Calculated properties

Within the Boltzmann equation for a metal (on r²SCAN's electron-phonon coupling, with PBEsol's spin-orbit correction), B2 HfOs (spin-orbit: if heavy) is found to have a phonon contribution to the electrical resistivity at 300 K at the r2SCAN level, with any spin-orbit coupling (SOC) correction included of 4.64 μΩ cm, a ρ_ph(300 K) along the best-conducting direction (r2SCAN, SOC-corrected where applicable) of 4.64 μΩ cm, a ratio of worst-direction to best-direction resistivity in r2SCAN, after any SOC correction of 1.00, an electron λ_mfp (300 K, r2SCAN, any SOC correction applied) of 78.4 nm, an electron mean free time in the Drude model at 300 K of 76.4 fs and a 300 K resistivity of 8-nm-wide square nanowires from r2SCAN, corrected for spin-orbit interaction where applicable of 37.8 μΩ cm.
Within the Boltzmann equation for a metal (on r²SCAN's electron-phonon coupling, with PBEsol's spin-orbit correction), tantalum phosphide (TaP) (P-6m2) (spin-orbit: if heavy) is found to have a phonon contribution to the electrical resistivity at 300 K at the r2SCAN level, with any spin-orbit coupling (SOC) correction included of 29.28 μΩ cm, a ρ_ph(300 K) along the best-conducting direction (r2SCAN, SOC-corrected where applicable) of 17.90 μΩ cm, a ratio of worst-direction to best-direction resistivity in r2SCAN, after any SOC correction of 2.40, an electron λ_mfp (300 K, r2SCAN, any SOC correction applied) of 24.7 nm and a r2SCAN Drude scattering time τ of electrons at 300 K, including any SOC correction of 57.0 fs.
N4 Sc3 Ti1 (Pm-3m) (spin-orbit: if heavy) was studied in phonons alone in r²SCAN, at 300 K, where its phonon contribution to the electrical resistivity at 300 K at the r2SCAN level, with any spin-orbit coupling (SOC) correction included equals 28.30 μΩ cm and its electron λ_mfp (300 K, r2SCAN, any SOC correction applied) equals 6.5 nm.
Within the Boltzmann equation for a metal (on r²SCAN's electron-phonon coupling, with PBEsol's spin-orbit correction), In3 Te1 (R-3m) (spin-orbit: if heavy) is found to have a phonon contribution to the electrical resistivity at 300 K at the r2SCAN level, with any spin-orbit coupling (SOC) correction included of 25.14 μΩ cm, a ρ_ph(300 K) along the best-conducting direction (r2SCAN, SOC-corrected where applicable) of 23.57 μΩ cm, a ratio of worst-direction to best-direction resistivity in r2SCAN, after any SOC correction of 1.10, an electron λ_mfp (300 K, r2SCAN, any SOC correction applied) of 6.2 nm, a r2SCAN Drude scattering time τ of electrons at 300 K, including any SOC correction of 5.5 fs and a 300 K resistivity of 8-nm-wide square nanowires from r2SCAN, corrected for spin-orbit interaction where applicable of 40.3 μΩ cm.